{"formula": "gaseous GeCl(OH)2", "case": "name: chlorodihydroxogermanium", "xc": "ωB97M-V//ωB97X-D3(BJ)", "germanium 4s content of the orbital vacated by vertical electron removal [%]": 28, "oxygen 2p content of the orbital vacated by vertical electron removal [%]": 26, "germanium 4p content of the orbital vacated by vertical electron removal [%]": 23, "chlorine 3p content of the orbital vacated by vertical electron removal [%]": 17, "weight of the vertical-ionisation hole orbital outside the span of the occupied free-atom shells [%]": 5, "root-mean-square radius of the orbital emptied on vertical ionisation [Å]": 1.8}